Calculated properties

## a-Al2O3-coated a-InGaZnO4, Ga atom (bonded to 4 O at 1.80 to 1.94 Å; bonded to the added O; 5.4 Å into the amorphous InGaZnO4 from the interface) at interstitial O (charge 0; 5.3 Å into the amorphous InGaZnO4 from the interface) in a stack
HSE06 ΔSCF results
remark: atoms' shifts narrowly missed their lab check; one small model of the interface; includes a wider rearrangement of the stack
ΔE_B(Ga 2p) referenced to the average line position inside the a-InGaZnO4 layer without the defect: 0.05 eV

## 3C-GaP, H–vacancy complex (H_i–Vac_P), charge +2, atom: Ga with 1 H at 1.63 Å and 3 P at 2.36 Å, 1.6 Å from the defect
r²SCAN ΔSCF results
remark: such values missed their lab check, which had only other elements; one k-point can split like atoms by about 0.3 eV
E_B(Ga 2p) − E_B(Ga 2p, perfect crystal): 0.48 eV
initial-state contribution to the Ga 2p core-level shift relative to the perfect crystal: 0.43 eV
final-state relaxation contribution to the Ga 2p BE shift from the perfect-lattice value: 0.05 eV

## a-InGaO (In:Ga = 1:5), Ga atom (with a share of the trapped electrons; neighbours O at 1.93, 1.97 and 2.00 Å; nearest metal Ga at 3.08 Å; 2.16 Å from the defect) at interstitial H (charge -1; as a hydroxyl; nearest metals Ga at 2.2 Å, Ga at 2.3 Å, In at 2.7 Å, Ga at 3.3 Å and Ga at 3.6 Å)
r²SCAN ΔSCF results
remark: not checked against measurements; a learned potential made the glass; the structure isn't a minimum in HSE06; it may ionize in a larger cell; metals trap two of the electrons, and in HSE06 such forms are almost never as stable as charge +1; without the cell's charged background, about 0.2 eV higher per unit of positive charge
Ga 2p BE shift vs. mean Ga BE of the defect-free film: -1.44 eV

## non-crystalline In–Ga–Zn oxide with [In]:[Ga]:[Zn] = 1:3:6, Ga atom (with a share of the trapped electrons; neighbours O at 1.85, 1.88 and 1.90 Å; nearest metal Zn at 2.38 Å; 2.46 Å from the defect) at an O vacancy holding one H (charge -1; as H on metal; the missing O was bonded to 2 Ga and 1 Zn; nearest metals Ga at 1.7 Å, Zn at 1.9 Å, Ga at 2.5 Å, Zn at 3.2 Å and Ga at 3.3 Å)
r²SCAN ΔSCF results
remark: not checked against measurements; a learned potential made the glass; it may ionize in a larger cell; metals trap two of the electrons, and in HSE06 such forms are almost never as stable as charge +1; without the cell's charged background, about 0.2 eV higher per unit of positive charge
Ga 2p BE shift vs. mean Ga BE of the defect-free film: -1.01 eV

## amorphous Ga-Zn oxide (Ga:Zn = 5:1), Ga atom (neighbours O at 1.83, 1.85 and 1.90 Å; H at 1.56 Å; nearest metal Ga at 2.94 Å; 1.56 Å from the defect) at an O vacancy holding one H (charge +1; as H on metal; the missing O was bonded to 2 Ga and 1 Zn; nearest metals Ga at 1.7 Å, Zn at 2.0 Å, Ga at 2.5 Å, Ga at 2.8 Å and Ga at 3.2 Å)
HSE06 ΔSCF on r²SCAN geometries results
remark: not checked against measurements; a learned potential made the glass; without the cell's charged background, about 0.2 eV higher per unit of positive charge
Ga 2p BE shift vs. mean Ga BE of the defect-free film: 0.02 eV

## a-InGaO (In:Ga = 1:1), Ga atom (neighbours O at 1.82, 1.83, 1.88 and 1.90 Å; nearest metal Ga at 2.84 Å; 2.56 Å from the defect) at interstitial H (charge +1; as a hydroxyl; nearest metals Ga at 2.4 Å, Ga at 2.5 Å, Ga at 2.5 Å, Ga at 2.6 Å and In at 3.2 Å)
LAK ΔSCF on r²SCAN geometries results
remark: not checked against measurements; a learned potential made the glass; without the cell's charged background, about 0.2 eV higher per unit of positive charge
Ga 2p BE shift vs. mean Ga BE of the defect-free film: 0.17 eV

## amorphous Ga2O3, Ga atom (neighbours O at 1.81, 1.82 and 1.83 Å; H at 1.68 Å; nearest metal Ga at 2.96 Å; 1.68 Å from the defect) at an O vacancy holding one H (charge +1; as H on metal; the missing O was bonded to 3 Ga; nearest metals Ga at 1.9 Å, Ga at 1.9 Å, Ga at 2.2 Å, Ga at 3.2 Å and Ga at 3.4 Å)
HSE06 ΔSCF on r²SCAN geometries results
remark: not checked against measurements; a learned potential made the glass; without the cell's charged background, about 0.2 eV higher per unit of positive charge
Ga 2p BE shift vs. mean Ga BE of the defect-free film: 0.19 eV

## a-Al2O3-coated a-InGaZn4O7, Ga atom (bonded to 4 O at 1.82 to 1.90 Å; 3.2 Å from the defect's centre; 3.5 Å into the amorphous InGaZn4O7 from the interface) at an O vacancy with added N (charge +2; spin moment 1 μB; 0.6 Å into the amorphous InGaZn4O7 from the interface) in a stack
r²SCAN ΔSCF on HSE06 geometries results
remark: atoms' shifts narrowly missed their lab check; one small model of the interface; the mean of any spin-split line; includes a wider rearrangement of the stack
Ga 2p core-level shift relative to the same atom in the defect-free structure: 0.14 eV